Calculated properties

With PBE, we obtain for rhombohedral NiPd (R-3m) (fixed NiFe cell) a magnetic moment of 0.48 μB per atom.
With PBE, we obtain for cubic CoHfLa2O6 (Fm-3m) (remark: not the ground state; doubtful: the run may have ended in a false, metastable or unconverged electronic or spin state) a formation energy of -2.70 eV per atom.
With PBEsol+D3, we obtain for trigonal ordered AlAs0.5Sb0.5 (P3m1) a lowest optical phonon at the zone centre (negative if imaginary) of 53.40 cm⁻¹.
Calculations on rhombohedral GaInO3 (R32) with PBEsol (remark: doubtful: it includes the strain energy of another functional's geometry) yield a formation energy of -1.74 eV per atom.